Calculated properties

amorphous InGaZnO4 of low density (5.24 g/cm³), O atom (of a hydroxyl; neighbours In at 2.14 Å (which has 5 O), In at 2.16 Å (5 O), Zn at 2.26 Å (5 O); H at 0.984 Å; 0.98 Å from the defect) at interstitial H (charge +1; as a hydroxyl; nearest metals In at 2.6 Å, Zn at 2.6 Å, Ga at 2.7 Å, In at 2.8 Å and Zn at 2.8 Å) by r2SCAN with a full core hole (remark: such values missed their lab check; a learned potential made the glass) → oxygen K-edge absorption threshold shift ΔE relative to the same atom in the absence of the defect 2.48 eV, O K-edge XAS centroid shift vs. the same atom in the defect-free structure 0.83 eV
amorphous In-Ga-Zn-O (In:Ga:Zn = 5:1:6), O atom (bonded to 1 In and 3 Zn; 2.51 Å from the defect) at interstitial H (charge -1; as H on metal; nearest metals Zn at 1.7 Å, Zn at 1.7 Å, Zn at 1.8 Å, In at 2.9 Å and Zn at 3.3 Å) by DFT-r2SCAN (remark: such values missed their lab check; a learned potential made the glass; usually not the lowest form at this charge; includes a lasting rearrangement of the glass) → ¹⁷O quadrupole coupling constant (C_Q) 2.79 MHz, EFG asymmetry parameter η 0.80
the reaction Mo(OH)* → MoO* + H* on Si-terminated tetragonal MoSi2(112) by RPBE//rev-vdW-DF2 → activation barrier relative to the adsorbed reactant 1.32 eV
a-Al2O3 terminated by OH at an areal density of 7.2 nm⁻², band of the O-H stretch of OH bonded to two Al (the 3rd highest in wavenumber of 3 such; one mode per cell), supercell cross-section 1.1 nm² by r2SCAN+rVV10 (remark: not checked against measurements; one small patch, and a learned potential made the glass) → integrated IR absorption intensity per cell, polarised along the surface normal 72 km/mol
3C-SiC, substitutional boron on the carbon site (B_C), 3C, charge state 0, S = 1/2, approximately C1 symmetry by DFT-HSE06 → total boron spin population 0.33 electrons, total carbon spin population 0.45 electrons, total silicon spin population 0.22 electrons
m-HfO2, boron in an interstitial position (B_i), spin magnetic moments of 1 and 0 μB in charge states +2 and +1, respectively, metastable in charge state +2 by DD-r2SCAN (remark: one charge is never the lowest (negative U); the host also self-traps holes; such barriers missed their lab check, and real ones can be far lower) → classical hole trapping barrier from configuration-coordinate potential energy curves, defect charge +1 before capture 0.88 eV, Marcus barrier for valence-band hole capture by the +1 charge state 0.75 eV
monoclinic Hf0.5Zr0.5O2 of space group P21/c doped with Al (3.12% of cation sites) and Y (3.12% of cation sites), compensated by vacancies on 1.56% of O sites, fully relaxed, single Hf15Zr15AlYO63 SQS by DFT-r2SCAN (remark: not checked against measurements) → minimum pseudocubic lattice parameter 5.144 Å, intermediate pseudocubic lattice parameter 5.198 Å, longest pseudocubic lattice constant 5.299 Å
free pair of neutral iron and palladium atoms, lowest-energy electronic solution found, head-on encounter, energy as ECM by scalar-relativistic CCSD(T) (remark: not checked against measurements; less sure, as one determinant describes the pair poorly) → classical turning point at 1 eV 1.768 Å, classical turning point at 3 eV 1.676 Å, classical turning point at 10 eV 1.506 Å, classical turning point at 30 eV 1.287 Å